Computed values

Fe1 Pt2 Sn4 in R-3m by DFT-r2SCAN -> formation energy -0.3 eV atom⁻¹
C22H20N6NiS4 in P-1 by r2SCAN+rVV10 -> formation energy 0.0 eV atom⁻¹